Calculated properties

Formula	Space group	System	Functional	N(E) within ~0.2 eV of EF [states/eV per atom]	Half-trace of the in-plane stress tensor (compression negative) [GPa]
monoclinic Ni4SiGe3	Pm	biaxially strained by +1% in the (010) plane	PBE	0.333	1.542